- (10-11)-oriented Ta2NbIn2Se6 surface [R32, rhombohedral], film thickness 10.1 Å: DFT (PBEsol) work function φ 4.2 eV